Computed values

Within r2SCAN meta-GGA, Cu2HPS4 [P1] is found to have a Hill shear modulus of 28.89 GPa, a Hill Young's modulus E_H of 72.57 GPa, a Poisson's ratio from the Hill-averaged bulk and shear moduli of 0.256, an isotropic aggregate V_P of 5.000 km/s, a transverse acoustic velocity v_T in polycrystalline form of 2.863 km/s and a θ_D from the mean sound velocity of 368.9 K.
A Fe atom occupying an Ir lattice site in Cs2IrClBr5 [I4mm] (1/4 substitution) was studied in DFT-LDA (remark: doubtful: it includes the strain energy of another functional's geometry), where its substitutional energy equals 0.0 eV.
Within HSE06 hybrid DFT, Cr5Te6Se2 [C2/m] is found to have a largest single-site spin moment (m_max) of 3.423 Bohr magnetons.
Within HSE06 hybrid DFT, a Nb atom occupying a Ru lattice site in CsCl-type TiRu (dopant: Nb, 6.25%) is found to have a N(E) within ~0.4 eV of E_F of 0.318 states/eV per atom.
the Ti6N5 (110) surface [C2/m] (12.8-Å-thick slab) was studied in r2SCAN+D3(BJ)-ATM, where its electron work function equals 3.3 eV.
PbSnS2 [R3m] was studied in HSE06 hybrid DFT, where its calculated max. energy gap near E_F equals 0.786 eV and its calculated gap between the highest occupied and lowest unoccupied levels equals 0.786 eV. Experiment gives PbSnS2 (Pnma) an optical gap of 1.05 eV.
the Ru4FeIr4 (100) surface [I4/mmm] (8.0-Å-thick slab) was studied in HSE06 hybrid DFT, where its calculated band-gap energy equals 0.0 eV.
TiNbPd14 [Cmmm] was studied in r2SCAN meta-GGA, where its crystallographic density D_x equals 11.29 g/cm3, its mean nearest-neighbour distance equals 2.733 Å, its a-axis length equals 5.553 Å, its lattice parameter b equals 15.56 Å, its unit-cell parameter c equals 5.554 Å and its average distance from Ti to its 12 nearest neighbors equals 2.737 Å.
epsilon-Cu3Sn [Pmmn] was studied in DFT (PBEsol), where its N(E) within ~0.4 eV of E_F equals 0.264 states/eV per atom.
An isolated sheet of VPt3S3Se5 [Cm] (1 layer thick) was studied in rVV10 (remark: doubtful), where its conduction band minimum below the vacuum level equals 5.1 eV.
BaPdAg2 [R-3m] was studied in DFT-LDA, where its mean atomic volume equals 24 Å³ per atom.
CuMnBiSe3 [P2_1/m] was studied in DFT-LDA (remark: not the ground state), where its calculated band-gap energy equals 0.0 eV.
Within r2SCAN+SOC, TaAsTe [Immm] is found to have a calculated band-gap energy of 0.0 eV.
Within DFT-LDA, Ca3Ag3As2P [P-62m] is found to have a Hill shear modulus of 47.47 GPa, a Hill Young's modulus E_H of 118.9 GPa, a C11 of 141.9 GPa, a C12 of 49.63 GPa, a C13 of 49.50 GPa and a C33 of 139.4 GPa.
Mn5Ir [P-62m] was studied in MACE-MPA-0 (machine-learned potential), where its mean atomic volume equals 12 Å³ per atom.
Within mBEEF, RbKMg2BiSb [Imm2] is found to have a formation enthalpy of -0.6 eV atom⁻¹.